Calculated properties

formula; space group; case; theory; remark; result
Hf5Mn4Ru; P4/mmm; (110) surface, 4.4 Å film; GGA-PBEsol; -; "mean density of states in a window of roughly ±0.2 eV centred on EF 1.132 states/eV per atom; DOS spin polarization near EF -34.34 %; largest local magnetic moment (spin contribution) 2.203 μ_B"
ZrTi2V2N5; I4/mmm; -; HSE06 hybrid DFT; -; mean density of states in a window of roughly ±0.2 eV centred on EF 0.429 states/eV per atom
TcUC2; Pnma; (001) slab, t_film = 16.4 Å; MS-PBEl; -; mean density of states in a window of roughly ±0.2 eV centred on EF 1.329 states/eV per atom
molybdenum monoboride (MoB); I41/amd; (100) slab, t_film = 4.7 Å; r2SCAN meta-GGA; -; mean density of states in a window of roughly ±0.2 eV centred on EF 0.668 states/eV per atom
Nb2TaHfS8; C2/m; two-dimensional structure, 2-layer; HSE06+D3(BJ); -; mean density of states in a window of roughly ±0.2 eV centred on EF 0.267 states/eV per atom
Ga2PtZr; Pnma; (001) slab, t_film = 9.8 Å; HSE06 hybrid DFT; -; mean density of states in a window of roughly ±0.2 eV centred on EF 0.471 states/eV per atom
RbMnVBr6; P312; (11-20) surface, 13.3 Å film; vdW-DF-cx; -; "mean density of states in a window of roughly ±0.2 eV centred on EF 0.543 states/eV per atom; DOS spin polarization near EF 100 %; largest local magnetic moment (spin contribution) 4.603 μ_B"
VHf2S4Te2; C2/m; two-dimensional structure, 2-layer; HSE06+D3(BJ); doubtful; mean density of states in a window of roughly ±0.2 eV centred on EF 0.169 states/eV per atom
HfZr3Sb2P2; P3m1; (11-20) surface, 5.7 Å film; GGA-PBEsol; -; mean density of states in a window of roughly ±0.2 eV centred on EF 0.312 states/eV per atom
V2MoPd; P4/mmm; (110) surface, 4.3 Å film; r²SCAN+SOC; -; mean density of states in a window of roughly ±0.2 eV centred on EF 1.078 states/eV per atom
In4AgLa5; P4/mmm; -; HSE12; -; mean density of states in a window of roughly ±0.2 eV centred on EF 0.495 states/eV per atom
SnMg7; I4/mmm; (100) slab, t_film = 6.7 Å; optB88-vdW; -; mean density of states in a window of roughly ±0.2 eV centred on EF 0.511 states/eV per atom
Al3FeMn2; P4/mmm; (110) slab, t_film = 8.0 Å; r2SCAN meta-GGA; -; "mean density of states in a window of roughly ±0.2 eV centred on EF 0.511 states/eV per atom; DOS spin polarization near EF -43.24 %; largest local magnetic moment (spin contribution) 3.383 μ_B"
Au3Rh2Y3; P-62m; (10-10) slab, t_film = 12.3 Å; HISS; -; mean density of states in a window of roughly ±0.2 eV centred on EF 0.375 states/eV per atom
Ru2HfGe; Fm-3m; -; BLYP; doubtful; mean density of states in a window of roughly ±0.2 eV centred on EF 0.110 states/eV per atom
AlRh2Mg; P4/mmm; (110) slab, t_film = 6.4 Å; SCAN+rVV10; doubtful; mean density of states in a window of roughly ±0.2 eV centred on EF 0.594 states/eV per atom
LaAuZn2In; I-4m2; (100) surface, 6.5 Å film; r2SCAN meta-GGA; doubtful; mean density of states in a window of roughly ±0.2 eV centred on EF 0.750 states/eV per atom
Al2Ag2Co; R3m; -; HSE06 hybrid DFT; -; "mean density of states in a window of roughly ±0.2 eV centred on EF 0.283 states/eV per atom; DOS spin polarization near EF -26.78 %; largest local magnetic moment (spin contribution) 1.946 μ_B"
Sn3Ni2; P63/mmc; (0001) slab, t_film = 6.2 Å; r2SCAN meta-GGA; -; mean density of states in a window of roughly ±0.2 eV centred on EF 0.538 states/eV per atom
CuNi3; C2/m; (010) slab, t_film = 7.4 Å; r2SCAN meta-GGA; -; "mean density of states in a window of roughly ±0.2 eV centred on EF 0.854 states/eV per atom; DOS spin polarization near EF -65.68 %; largest local magnetic moment (spin contribution) 0.850 μ_B"
IrTi3; Fm-3m; (110) slab, t_film = 11.0 Å; rev-vdW-DF2; -; mean density of states in a window of roughly ±0.2 eV centred on EF 1.599 states/eV per atom
AlCu2Ca; R3m; (11-20) slab, t_film = 10.4 Å; DFT-LDA; -; mean density of states in a window of roughly ±0.2 eV centred on EF 0.573 states/eV per atom
ZrSc2N3; Immm; (001) slab, t_film = 9.5 Å; r²SCAN+D3(BJ); -; mean density of states in a window of roughly ±0.2 eV centred on EF 0.307 states/eV per atom
CuGd; Pm-3m; (110) slab, t_film = 14.6 Å; HSEsol; -; "mean density of states in a window of roughly ±0.2 eV centred on EF 0.574 states/eV per atom; DOS spin polarization near EF 8.02 %; largest local magnetic moment (spin contribution) 7.269 μ_B"